{"formula": "trigonal PdNi6Co3Sn2", "sg": "P-3m1, No. 164", "case": "keeping the PdNi6Au3Sn2 lattice", "xc": "DFT-PBEsol", "magnetization M [Bohr magnetons per atom]": 0.56}
{"formula": "hexagonal CePt2Zn3", "sg": "P6/mmm, No. 191", "case": "(0001) plane strained biaxially by -2%", "xc": "TASK", "magnetization M [Bohr magnetons per atom]": 0.14}
{"formula": "rhombohedral rhenium(VI) fluoride (ReF6)", "sg": "R-3, No. 148", "case": "at 1 GPa", "xc": "HSE06+D3(BJ)", "magnetization M [Bohr magnetons per atom]": 0.14}
{"formula": "tetragonal WCr2PtC", "sg": "P4/mmm, No. 123", "case": "(001) plane strained biaxially by -0.5%", "xc": "DFT-HSE06", "magnetization M [Bohr magnetons per atom]": 0.00}